First-principles data

## w-AlN with 25% of the cation sites occupied by Mg and 25% by Hf (dopants filling adjacent c-planes in sequence), Al24Mg12Hf12N48 supercell, cell relaxed to zero stress, no domain walls
PBEsol results
remark: not checked against measurements
C11: 261 GPa
C12: 109 GPa
C13: 117 GPa
C33: 223 GPa
C44: 62 GPa

## W(CH3)6(g) + 3 CH3CH(CH3)OH(g) → W(s) + 3 CH3C(CH3)O(g) + 6 CH4(g)
optB88-vdW//rev-vdW-DF2 results
remark: this method missed its lab check, putting depositions too far uphill
reaction energy (electronic): -4.93 eV
free energy change of the reaction at 200 °C, 1 bar of each gas: -8.60 eV
free energy change of the reaction at 300 °C, 1 bar of each gas: -9.29 eV
free energy change of the reaction at 400 °C, 1 bar of each gas: -9.97 eV

## AlN in the flat-layer P6_3/mmc-type hexagonal structure (planarity imposed), with Sr on 4.17% and Ti on 4.17% of cation sites, zero stress, one Al44Sr2Ti2N48 special quasirandom structure (SQS)
r2SCAN results
remark: not checked against measurements
total energy difference with respect to the wurtzite phase: 246.6 meV per formula unit

## MoF6/monoclinic HfO2(001) adsorption system, bare surface, molecular adsorption, coverage 0.95 nm⁻²
HSE06-D3//r2SCAN+rVV10 results
remark: not checked against measurements; partly dissociated, with a bond stretched by over 18%; the surface is metastable, as it has a lower form; at best metastable, as a reacted form is lower in r2SCAN+rVV10; a bond of the surface opens
adsorption energy E_ads (negative = exothermic): -2.93 eV

## additional gold atom in the amorphous TaB2 matrix, relaxed from the largest voids, site-averaged
PBEsol on r2SCAN geometries results
remark: not checked against measurements; a learned potential made the glass
solution energy with respect to elemental bulk Au: 1.76 eV

## dimerized Si(100)-(2×1), θ(H) = 1 ML, one H on every dimer atom, reaction Si-H* + CoCp2 → Si-C5H5* + CoH(C5H5) (ligand's swap with surface hydrogen), 1.18 nm² surface cell
r2SCAN+rVV10 results
r(Si-C), bond formed, in the product geometry: 1.94 Å

## rhombohedral ZnInGaO4 (R3m), barium dopant on an indium site (Ba_In), modeled as ordered, q = -1 defects at 1E20/cm³, no phonon scattering by electrons or holes
r2SCAN + T-matrix and Boltzmann transport results
remark: this method missed its lab check on dopants that give free carriers; the real, disordered material conducts heat much less well
mean inverse phonon lifetime at 0.5 THz from the defect mass difference alone: 0.00062 ns⁻¹
mean inverse phonon lifetime at 1 THz from the defect mass difference alone: 0.010 ns⁻¹
mean inverse phonon lifetime at 1.5 THz from the defect mass difference alone: 0.062 ns⁻¹
mean inverse phonon lifetime at 2 THz from the defect mass difference alone: 0.24 ns⁻¹
mean inverse phonon lifetime at 3 THz from the defect mass difference alone: 5.8 ns⁻¹
mean inverse phonon lifetime at 4 THz from the defect mass difference alone: 4.8 ns⁻¹

## O3 adsorption on GaN(10-10) bearing Ga–OH and N–H terminations, one per top atom, molecular adsorption, coverage 1.01 nm⁻²
r2SCAN+rVV10 results
shortest donor-H-to-acceptor distance in N-H···O hydrogen bonds from the surface: 2.22 Å
largest change in O-O bond length on adsorption: 0.010 Å